Simulation summary

Compound  System  Theory  Remark  net W growth per cycle at 100 °C [atoms/nm²]  net W growth per cycle at 200 °C [atoms/nm²]
thermal ALD of W on W(110) from WH2Cp2, then O3, then H2  doses: 10 Pa for 2 s then 100 Pa for 10 s then 100 Pa for 10 s, with 5 s purges  a mean-field microkinetic model on optB88-vdW//rev-vdW-DF2 (worse than guessing on published processes)  this model missed its lab check; the precursor already loosens a ligand as it lands; the model has no sink for the precursor's carbon, so any that stays limits growth; saturation is unsure, as dense layers rebuild the surface; no growth of W, with solid W17O47 favoured; that may be false, as this functional puts deposition too far uphill  0.00  0.00